Simulation summary

crystal; space group; theory; theoretical band gap [eV]
Ba2SrSeO6; No. 225; DFT-HSE06; 4.77